With DD-PBE0 on HSE06 geometries, we obtain for Li_Zn–Mg_Zn in IGZO (P2/m) (Ga and Zn ordered in rows, charge +1, spin 1, about Cs symmetry, nucleus: Mg with 5 O at 1.97 to 2.17 Å, part of the defect, 4.11 Å from the atom with the most spin) a ²⁵Mg nuclear quadrupole coupling constant of -2.24 MHz and a N↑ − N↓ in the atom's Voronoi cell of 0.000 electrons.
Calculations on H_i in cubic boron arsenide (F-43m) (charge -1, C3v symmetry, local vibrational mode: the highest of 4, mainly a stretch of B-H) with RPBE at r²SCAN's lattice yield a vibrational wavenumber in the harmonic approximation using a cell with 64 sites and a single k point of 2234 cm-1.